Calculated properties

crystal	symmetry	case	method	remark	result
MgO	-	gallium–sodium complex (Ga_Mg–Na_Mg), charge -1, spin 1/2, about C2v symmetry, nucleus: Mg with 6 O at 2.03 to 2.12 Å, 4.31 Å from the atom with the most spin, mean of 2 alike	PBEsol on HSE06 geometries	this charge is never the stable one	²⁵Mg quadrupolar coupling constant CQ -3.49 MHz; ∫(ρ↑ − ρ↓) dV over the atom's Voronoi cell 0.010 electrons
theta-Al2O3	-	hafnium–magnesium complex (Hf_Al–Mg_Al), charge +1, spin 1/2, on the Al site with 6 O at a mean 1.93 Å and the Al site with 6 O at a mean 1.93 Å, about C1 symmetry, nucleus: Mg with 6 O at 1.97 to 2.09 Å, part of the defect, 2.08 Å from the atom with the most spin	hybrid DFT (HSE06)	HSE06, which gave the structure, may spread the hole too far	²⁵Mg quadrupolar coupling constant CQ 7.29 MHz; nuclear quadrupole coupling asymmetry η 0.78; ∫(ρ↑ − ρ↓) dV over the atom's Voronoi cell -0.004 electrons; PAW-sphere s spin population of the atom -0.001 electrons; spin-up minus spin-down p occupation in the atom's PAW sphere -0.001 electrons
monoclinic ZrO2	P21/c	Mg on Zr's site next to N on O's site, charge 0, spin 1/2, on the O site with 3 Zr at a mean 2.09 Å, about C1 symmetry, nucleus: Mg with 6 O at 2.01 to 2.30 Å and 1 N at 2.39 Å, part of the defect, 2.39 Å from the atom with the most spin	DD-PBE0 on HSE06 geometries	-	²⁵Mg quadrupolar coupling constant CQ 5.39 MHz; ∫(ρ↑ − ρ↓) dV over the atom's Voronoi cell 0.012 electrons